LAK on r²SCAN geometries predicts that a Zn atom (bonded to 3 O at 1.92 to 1.93 Å) in amorphous ternary oxide containing gallium and zinc in a mole ratio of 1 to 5 (quenched structure 5, no defects) (remark: such values missed their lab check; a learned potential made the glass) has a ⁶⁷Zn C_Q of 46.6 MHz.